{"formula": "half-Heusler BiNiZr", "xc": "DFT-r2SCAN", "phonon-limited resistivity at 300 K along the best direction in r2SCAN [μΩ cm]": 51.97, "ratio of the highest to the lowest resistivity by direction in r2SCAN": 1, "phonon-limited resistivity at 77 K by Ziman's formula in r2SCAN [μΩ cm]": 10.26, "rise of the phonon-limited resistivity with temperature at 300 K in r2SCAN [% per K]": 0.35, "Drude lifetime of the electrons at 300 K in r2SCAN [fs]": 5.2, "plasma energy in r2SCAN [eV]": 4.25}